DFT results

- hydroxylated monoclinic-phase ZrO2 (-111), bridging OH site density 4.5 per nm², reaction O-H* + O-Zr(NEtMe)3* → (O)2Zr(NEtMe)2* + HNEtMe (later ligand exchange; following O-H* + Zr(NEtMe)4 → O-Zr(NEtMe)3* + HNEtMe; the grafted Zr is bonded to two O of the surface), 1.33 nm² slab cell: ωB97M-V//r2SCAN+rVV10 (remark: r2SCAN+rVV10 missed its lab check on barriers; other bonds change too) overall barrier (largest rise from any state to a later one, desorption included) 1.66 eV
- m-hafnium(IV) oxide, Zr_Hf center, energetically preferred configuration in each charge state: DD-r2SCAN (remark: not checked against measurements) relaxation volume (charge -1, Fermi level at the valence band top) 5.0 Å³, relaxation volume (charge -1, Fermi level at the conduction band bottom) 3.7 Å³
- short-circuited Au(111)/Hf0.5Zr0.5O2(001)/Au(111) capacitor with a polar Pca2_1 film, single-domain ordered-alloy slab with 8 cation planes, face-centered cubic gold strained to match it, abrupt contacts, P = 0 for cubic fluorite, planes indexed in the direction of P: r2SCAN+rVV10 (remark: not checked against measurements; an electrode reconstructed) density of states at the Fermi level in cation plane 7 0.0026 per eV per cation, density of states at the Fermi level in cation plane 8 0.042 per eV per cation
- pair of neutral H and S atoms in vacuum, for the lowest-energy unrestricted determinant found: scalar-relativistic r2SCAN expectation value of S² (0.6 Å apart) 0.76, expectation value of S² (0.7 Å apart) 0.76, expectation value of S² (0.8 Å apart) 0.76, expectation value of S² (0.9 Å apart) 0.76, expectation value of S² (1 Å apart) 0.76, expectation value of S² (1.1 Å apart) 0.76
- one molecule of NH3 on freestanding holey graphene with one carbon hexagon removed and the 6 C atoms bordering the hole exchanged for N, at the physisorption minimum: r2SCAN+rVV10 largest displacement of an atom of the sheet 0.02 Å, net spin moment 0.00 μB
- Mo(110) (clean) vs. a-SiO2 (4.1 OH nm⁻²), initial uptake of dichlorobis(cyclopentadienyl)hafnium with no inhibitor, partial pressure of the precursor: 10 Pa: transition-state theory on optB88-vdW//r2SCAN+rVV10 (no better than guessing on published processes) (remark: r2SCAN+rVV10 missed its lab check on sticking probabilities; first steps on ideal surfaces, not a film's selectivity; one patch of a glass that a learned potential made; the reference surface relaxed to a lower form; the slab has a lower form; this approach missed its lab check on selectivity; uptake on Mo(110) may be too high; uptake on SiO2 may be too low) log10 of the uptake rate on Mo(110) over that on SiO2 (250 °C) 2.2, log10 of the uptake rate on Mo(110) over that on SiO2 (350 °C) 3.0
- reaction Ru(dmpd)2* → Ru(CH3C(CH)CHC(CH2)CH3)(dmpd)* + H* on Ru(10-15), dmpd: 2,4-dimethylpentadienyl: harmonic transition-state theory on optB88-vdW//rev-vdW-DF2 (remark: the same calculation in rev-vdW-DF2 missed its lab check on barriers) log10 of the forward rate constant in s⁻¹ (200 °C) 13.0, log10 of the forward rate constant in s⁻¹ (300 °C) 13.1, log10 of the forward rate constant in s⁻¹ (400 °C) 13.1, log10 of the backward rate constant in s⁻¹ (300 °C, per site at unit coverages) -1.4, log10 of the reaction probability per collision from the gas (300 °C) 0.0
- cation-anion co-doped bulk Al0.67Sc0.33N in the graphite-like hexagonal phase (sheets held planar, Mg replacing 2.08% of cations and O replacing 2.08% of anions), σ = 0, single SQS configuration, Al31Sc16MgN47O: DFT-LDA (remark: the same calculation in HSE06 missed its lab check) calculated band gap (counting any defect levels) 1.57 eV